Calculated properties

SiH3I* dissociation into SiH2I* + H* on ScSi(010) (Sc/Si termination, c < a < b setting) | harmonic transition-state theory on RPBE//rev-vdW-DF2 (remark: a pose with a barely broken bond is lower; the path may rise further; the barrier may be far too high, as the path may not begin at the reactant's lowest pose; it probably has a faster way to split; only an estimate, as no saddle converged) | log10 of the forward rate coefficient in s⁻¹ at 200 °C 2.9 | log10 of the forward rate coefficient in s⁻¹ at 300 °C 4.7 | log10 of the forward rate coefficient in s⁻¹ at 400 °C 6.0
diffusion of the interstitial B along the (211) twin boundary in C11b WSi2 | DFT-PBEsol (remark: not checked against measurements; some host atoms leave their sites in the lowest form) | migration energy barrier in the [1-20] direction 1.02 eV | migration energy barrier in the [21-5] direction 1.02 eV | minimum migration barrier over directions, relative to the bulk value -0.52 eV | migration barrier in the easiest direction minus the bulk's, plus the segregation energy -2.07 eV
thermal ALD of Ir on Ir(211) from Ir(EtCp)(cod), then NH3, doses: 10 Pa for 2 s then 100 Pa for 10 s, with 5 s purges, cod: 1,5-cyclooctadiene | a mean-field microkinetic model on RPBE//rev-vdW-DF2 (worse than guessing on published processes) (remark: this model missed its lab check; every site acts as a step edge in the model; the precursor already loosens a ligand as it lands; the model has no sink for the precursor's carbon, so any that stays limits growth; self-limited growth) | net Ir atom uptake per ALD cycle at 400 °C 0.46 atoms/nm²
clean Co(0001), ordered monolayer of the phosphonic acid C6H6F9O3P (R-PO(OH)2 → RPO3H* + ½ H2, R = 1H,1H,2H,2H-perfluorohexyl), surface density 3.17 molecules per nm², 1 in each cell | rev-vdW-DF2 (remark: this kind of calculation missed its lab check; such tilts were far too large) | chain tilt angle from the surface normal 48 deg
In-Ga-O in the amorphous phase (In:Ga at. ratio 2:1), In atom (with a share of the trapped electrons; neighbours O at 2.16, 2.19, 2.20 and 2.30 Å; nearest metal In at 2.77 Å; 4.82 Å from the defect) at interstitial H (charge -1; as a hydroxyl; nearest metals In at 2.4 Å, In at 2.5 Å, In at 2.5 Å, In at 2.6 Å and Ga at 3.0 Å) | DFT (r2SCAN) (remark: such values missed their lab check, which had only other elements; a learned potential made the glass; metals trap two of the electrons, and in HSE06 such forms are almost never as stable as charge +1; includes a lasting rearrangement of the glass) | indium-115 quadrupolar coupling C_Q 120 MHz | quadrupole asymmetry parameter η 0.29
bare AlN(10-10), ordered monolayer of the sulfonic acid C12H26O3S (R-SO3H → RSO3* + H*, R = dodecyl, H* on a surface anion), 2.59 molecules per nm², 2 per cell | rev-vdW-DF2 (remark: not checked against measurements) | energy of reaction per attached molecule starting from the unfunctionalised substrate and the gas (negative if downhill) -5.77 eV | areal reaction energy ΔE/A (uncoated surface and gas as reference, ΔE < 0 favorable) -14.9 eV/nm²
an extra Ge atom in amorphous ZrB2, relaxed from the largest voids, mean over sites | DFT (r2SCAN) (remark: a learned potential made the glass) | Q_B(Ge), relaxed site -0.47 e | Bader volume of Ge at its equilibrium site 16.8 Å^3 | Ge magnetic moment at the energy minimum 0 μB | distance from Ge to its nearest neighbor at rest 2.18 Å
(Zn, Sn) co-doped layered hexagonal AlN with 8.33% Zn and 8.33% Sn on the cation sites, layers held flat, σ = 0, single SQS configuration, Al40Zn4Sn4N48 | DFT-PBEsol (remark: not checked against measurements) | energy relative to the wurtzite phase 230.2 meV per formula unit
clean TiN(100), one impact of a neutral 25 eV Ar atom, 0° incidence, targeted 0.1 Å from the highest atom, which is N, passing 0.10 Å from N level with the top and 0.10 Å from Ti 2.2 Å under the top, 0 K slab, when the force on the projectile peaks | PBEsol on r2SCAN geometries (remark: not checked against measurements; one trajectory, not a mean) | potential energy change ΔE_pot from the resting slab and far-off projectile 9.25 eV
substrate-free Hf0.5Zr0.5O2 film 6 cation layers thick, cut parallel to the (101) plane of the tetragonal P42/nmc crystal, hkl referred to a 3.6×3.6×5.2 Å cell, Hf/Zr alternating planes, clean surfaces, 1 Ca substituting Hf and 1 O vacancy per 45 Å², dopants in cation layer 2 | one-shot HSE06 on r2SCAN+rVV10 orbitals and geometries (remark: not checked against measurements; the doped film is only metastable) | solution energy per Ca, taking up rock-salt CaO and giving off monoclinic HfO2 -1.108 eV per Ca
H diffusion along the coincidence interface of Ru(0001) with two sheets of graphene, 13:16 coincidence cell, 13.9° rotation, graphene strained -1% and -1% | r2SCAN+rVV10 (remark: the same calculation in r2SCAN missed its lab check; an idealized interface) | energy of substitutional H relative to the lowest-energy H configuration there 1.04 eV | ΔE(H_i) relative to the most stable H state there 0.00 eV
Ga dangling bond (backed by three N) with Si in place of the Ga near the interface of SiO2 on GaN(1-100), z = 0.6 Å into GaN, with z = 0 at interface 1 | DFT (r2SCAN) (remark: one site in one model; not checked against measurements) | passivation reaction energy (negative if exothermic) exchanging atoms with Si and α-Ga (Fermi level at mid-gap of GaN) -0.12 eV
interstitial C at the coincidence interface of NiAl(110) with N-terminated wurtzite AlN(000-1), 1 solute per 0.93 nm², 8:11 surface unit cell match, twist angle 12.4°, AlN strain 3.7% and -2.7% | DFT-PBEsol (remark: not checked against measurements; an idealized interface, with no sites tried inside the AlN) | minimum segregation energy over all sites, referenced to an interstitial site in bulk NiAl (negative = attractive) -1.81 eV
zinc-blende InAs, Zn at an interstitial site (Zn_i), defect charge of +2 | DFT-PBEsol (remark: the host's gap nearly or wholly closes in this functional) | radial force constant k_r between Zn and each of its 4 nearest As neighbours 1.5 eV/Å² | radial force constant k_r between Zn and each of its 6 nearest In neighbours 1.2 eV/Å²
hydroxylated h-La2O3(0001) (10.0 OH nm⁻²), band of the O-H stretch of OH bonded to three La (the lower in wavenumber of 2 such; one mode per cell) at the reacting site before the step O-H* + MoO2Cl2 → O-MoO2Cl* + HCl, A_cell = 1.2 nm² | rev-vdW-DF2 (remark: one of several forms of this termination) | mean bond length ⟨r⟩ of the stretching bonds 0.975 Å
polar orthorhombic (Pca21) ZrO2 with S on 1.56% of the anion sites, stress-free, Zr32O63S cell | DFT (r2SCAN) (remark: not checked against measurements) | calculated bandgap (counting any defect levels) 3.57 eV
gaseous Mo(cod), name: (1,5-cyclooctadiene)molybdenum | binary-encounter-Bethe (BEB) theory on G0W0 levels//ωB97X-D3(BJ) (remark: not checked against measurements) | total ionization cross section at an incident electron energy of 8 eV 0.689 Å² | total ionization cross section at an incident electron energy of 10 eV 2.53 Å² | total ionization cross section at an incident electron energy of 12 eV 4.75 Å² | total ionization cross section at an incident electron energy of 15 eV 9.01 Å² | total ionization cross section at an incident electron energy of 20 eV 15.8 Å² | total ionization cross section at an incident electron energy of 30 eV 24.7 Å²
clean (2 × 1) Si(001) surface, band of the Ge-H stretch of GeH bonded to three Si (one mode per cell) at the reacting site after the step H2O(g) → OH* + H* (at neighbouring atoms of two dimers in one row (bare Ge and bare Ge)), A_cell = 2.4 nm² | r2SCAN+rVV10 (remark: not checked against measurements; the product may have lower forms) | I_IR per cell (E ⊥ surface) 17 km/mol
wurtzite GaN (P63mc), Ca on Ga's site next to Sc on Ga's site, charge -1, atom: Ca with 4 N at 2.22 to 2.24 Å, part of the defect | DFT (r2SCAN) | Ca Bader charge q (ground state) 1.42 e
combined attack of HF and H3O⁺ on a Zr(OH)F2-OZr(OH)3 cluster representing ZrO2 with Zr–O bond rupture in aqueous medium, route starting with metal binding of the new group, in 1 M pre-associated etchant with 3 extra explicit solvent waters | ωB97M-V/C-PCM//B3LYP-D4 (remark: this method missed its lab check; includes the metal's uptake of water; the metal may hold too few waters; forms with a further bridge, which can be much lower, were left out) | relative free energy of the product complex (PC) at 25 °C, with the sum of the isolated reactants set to zero -218.1 kJ/mol
tetragonal Ti2N (P42/mnm, #136), migration of the He interstitial | PBEsol on rescaled r2SCAN geometries (remark: not checked against measurements; in at least one functional the barrier is too small to resolve) | activation barrier for 3D migration neglecting zero-point vibrational energy 0.67 eV | ZPE-corrected 3D migration barrier (ZPE from r2SCAN) 0.72 eV
amorphous Ga-Zn oxide (Ga:Zn = 1:5), O atom (bonded to 2 Ga and 2 Zn; to 2 Ga and 1 Zn without the defect; 3.85 Å from the defect) at an O vacancy with one H 2.3 Å away (charge -1; as H on metal; the missing O was bonded to 2 Ga and 1 Zn; the metals nearest to the vacant site are Ga at 1.6 Å, Ga at 1.8 Å, Zn at 2.5 Å, Zn at 2.9 Å and Zn at 3.3 Å) | DFT (r2SCAN) (remark: not checked against measurements; a learned potential made the glass; metals trap two of the electrons, and in HSE06 such forms are almost never as stable as charge +1; without the cell's charged background, about 0.2 eV higher per unit of positive charge; with the core hole its sign may differ) | initial-state O 1s core-level binding energy shift relative to the O average in the defect-free film -0.23 eV | initial-state O 1s core-level binding energy shift relative to the same atom in the defect-free structure -0.14 eV
In-Zn-O in the amorphous phase (In:Zn at. ratio 1:2), O atom (bonded to 2 In and 2 Zn; 3.48 Å from the defect) at an O vacancy (charge +2; the missing O was bonded to 2 In and 2 Zn; nearest metals In at 2.2 Å, Zn at 2.2 Å, In at 2.3 Å, Zn at 2.8 Å and Zn at 3.4 Å) | DFT (r2SCAN) (remark: such values missed their lab check; a learned potential made the glass) | ¹⁷O QCC (C_Q) 1.76 MHz | quadrupole asymmetry parameter η 0.68
MoOCl4* → MoCl4* + O* on Mo-precovered, Si-terminated Mo3Si(110) (17.7 Mo/nm²), lateral cell area: 1.35 nm² | harmonic transition-state theory on optB88-vdW//rev-vdW-DF2 (remark: the same calculation in rev-vdW-DF2 missed its lab check on clean surfaces' barriers; the saddle has no imaginary mode on a rigid slab; may be too fast, as any rise to the separated fragments isn't counted; a reactant or product has no intact minimum) | log10 of the reactive sticking coefficient at 300 °C 0.0